Simulation summary

CsCl-type CsBr, at 2 GPa; GW (G0W0 from PBE); calculated energy gap 6.7 eV; vs observed: CsBr (CsCl type, Pm-3m) at ambient pressure: band gap 7.3 eV (mostly low-temperature values)